Calculated properties

Y3Co (Pnma); DFT-HSE06; density of electronic states g(E) within roughly 0.4 eV on either side of the Fermi level 0.824 states/eV per atom
In$_2$Al$_2$N$_3$As (Pm); DFT-r2SCAN; density of electronic states g(E) within roughly 0.4 eV on either side of the Fermi level 0.094 states/eV per atom
Mo$_5$RuAl$_2$ (P-4m2); DFT-HSE06; density of electronic states g(E) within roughly 0.4 eV on either side of the Fermi level 0.432 states/eV per atom
ordered Ga$_{0.7}$Al$_{0.3}$ (P-1), neutral gallium vacancy (site 1 of 4), cell size N$_{atoms}$ = 30; HISS; density of electronic states g(E) within roughly 0.4 eV on either side of the Fermi level 0.338 states/eV per atom
Cr3Ir (Pm-3n), Pt substituting for Ir, 1 in 8; BEEF-vdW; density of electronic states g(E) within roughly 0.4 eV on either side of the Fermi level 1.458 states/eV per atom
HfZr$_3$C$_2$N$_2$ (Pmm2), titanium-on-zirconium substitution (site 3 of 3), sublattice concentration 1/12; OFR2; density of electronic states g(E) within roughly 0.4 eV on either side of the Fermi level 0.244 states/eV per atom
AlB2-type BaGa$_2$, neutral barium vacancy, cell size N$_{atoms}$ = 24; OFR2; density of electronic states g(E) within roughly 0.4 eV on either side of the Fermi level 0.613 states/eV per atom
NiNbP2 (P63/mmc), W substituting for Nb, 1 in 8; DFT-r2SCAN; density of electronic states g(E) within roughly 0.4 eV on either side of the Fermi level 0.363 states/eV per atom
CaNi$_4$AsP$_2$ (P4/mmm); r2SCAN+SOC; density of electronic states g(E) within roughly 0.4 eV on either side of the Fermi level 0.618 states/eV per atom
Pd$_2$AgCu$_5$ (I4/mmm), gallium-on-copper substitution (next to 2 Ag, 6 Cu and 4 Pd), sublattice concentration 1/20; DFT-HSE06; density of electronic states g(E) within roughly 0.4 eV on either side of the Fermi level 0.210 states/eV per atom
Sr$_2$CuO$_2$ClBr (I4mm), potassium-on-strontium substitution (site 1 of 2), sublattice concentration 1/10; DFT-HSE06; density of electronic states g(E) within roughly 0.4 eV on either side of the Fermi level 0.117 states/eV per atom
MgYAlGe$_2$ (P3m1); DFT-HSE06; density of electronic states g(E) within roughly 0.4 eV on either side of the Fermi level 0.112 states/eV per atom
ScAuZnIn (F-43m); r2SCAN+SOC; density of electronic states g(E) within roughly 0.4 eV on either side of the Fermi level 0.324 states/eV per atom
Hf2NbS3Te3 (P3m1); r2SCAN+rVV10; density of electronic states g(E) within roughly 0.4 eV on either side of the Fermi level 0.401 states/eV per atom
CoNi$_2$CuAl$_4$ (R-3m), iron-on-nickel substitution, sublattice concentration 1/8; DFT-HSE06; density of electronic states g(E) within roughly 0.4 eV on either side of the Fermi level 0.244 states/eV per atom
UTcC$_2$ (Pnma); HSEsol; density of electronic states g(E) within roughly 0.4 eV on either side of the Fermi level 0.718 states/eV per atom
Ti$_2$IrPtCu$_2$Al$_2$ (P-4m2), silicon-on-aluminum substitution, sublattice concentration 1/8; DFT-r2SCAN; density of electronic states g(E) within roughly 0.4 eV on either side of the Fermi level 0.467 states/eV per atom
Ru$_3$Pd$_3$Al$_5$Ga (Cmm2); DFT-PBEsol; density of electronic states g(E) within roughly 0.4 eV on either side of the Fermi level 0.248 states/eV per atom; formation energy referenced to the P4/mmm phases of RuPdGa$_2$ and RuPdAl$_2$ -0.631 meV atom⁻¹
HfZrTi3N5 (I4mm); BEEF-vdW; density of electronic states g(E) within roughly 0.4 eV on either side of the Fermi level 0.428 states/eV per atom
Ba4MgIn (P4/mmm), neutral Ba vacancy (4-fold site), 24-atom cell; DFT-r2SCAN; density of electronic states g(E) within roughly 0.4 eV on either side of the Fermi level 1.062 states/eV per atom
SrPdRhGe2 (P4/nmm), neutral Ge-on-Pd antisite, 30-atom cell; DFT-r2SCAN; density of electronic states g(E) within roughly 0.4 eV on either side of the Fermi level 0.357 states/eV per atom
ordered Sn$_{0.4}$Ge$_{0.6}$ (C2), manganese-on-tin substitution (next to 2 Ge and 2 Sn), sublattice concentration 1/12; r2SCAN+rVV10; density of electronic states g(E) within roughly 0.4 eV on either side of the Fermi level 0.165 states/eV per atom; spin polarization near E$_F$ 25.78 %; total magnetic moment per cell 3.406 Bohr magnetons; largest atomic spin magnetic moment 4.007 Bohr magnetons
SnZnCrSe4 (Imma), Pb substituting for Sn, 1 in 4; DFT-PBEsol; density of electronic states g(E) within roughly 0.4 eV on either side of the Fermi level 0.303 states/eV per atom; spin polarization near E$_F$ 19.37 %; total magnetic moment per cell 10.81 Bohr magnetons; largest atomic spin magnetic moment 2.757 Bohr magnetons
MgCuAs (P3m1), neutral copper vacancy (10-fold site), cell size N$_{atoms}$ = 54; r2SCAN+rVV10 (remark: doubtful: the average over energy may be far from the value at the Fermi level itself, and can even change the other way); density of electronic states g(E) within roughly 0.4 eV on either side of the Fermi level 0.069 states/eV per atom
Sc2C (P-3m1), Ca substituting for Sc, 1 in 18; rSCAN; density of electronic states g(E) within roughly 0.4 eV on either side of the Fermi level 0.724 states/eV per atom
Co$_{12}$Ni$_3$Pd (P-6m2); optPBE-vdW; density of electronic states g(E) within roughly 0.4 eV on either side of the Fermi level 1.048 states/eV per atom; spin polarization near E$_F$ -55.07 %; largest atomic spin magnetic moment 1.581 Bohr magnetons
TaSe3 (P21/m), Fe substituting for Ta (site 2 of 2), 1 in 8; r2SCAN+rVV10; density of electronic states g(E) within roughly 0.4 eV on either side of the Fermi level 0.243 states/eV per atom; spin polarization near E$_F$ 12.42 %; total magnetic moment per cell 3.573 Bohr magnetons; largest atomic spin magnetic moment 3.436 Bohr magnetons
Ca2ZnSn (P4/mmm), neutral Ca-on-Sn antisite, 32-atom cell; r2SCAN+D3(BJ)-ATM; density of electronic states g(E) within roughly 0.4 eV on either side of the Fermi level 0.404 states/eV per atom
theta-Al$_2$Cu (I4/mcm), tantalum-on-copper substitution, 6.25% Ta doping; DFT (LDA); density of electronic states g(E) within roughly 0.4 eV on either side of the Fermi level 0.361 states/eV per atom
HfNi$_2$Si$_2$ (P4/nmm), neutral nickel vacancy (5-fold site), cell size N$_{atoms}$ = 40; HISS; density of electronic states g(E) within roughly 0.4 eV on either side of the Fermi level 0.328 states/eV per atom
ordered InTe$_{0.5}$Se$_{0.5}$ (R-3m); DFT-PBEsol; density of electronic states g(E) within roughly 0.4 eV on either side of the Fermi level 0.468 states/eV per atom
HfTaAg (P4/nmm), zirconium-on-tantalum substitution, sublattice concentration 1/8; optB88-vdW; density of electronic states g(E) within roughly 0.4 eV on either side of the Fermi level 0.832 states/eV per atom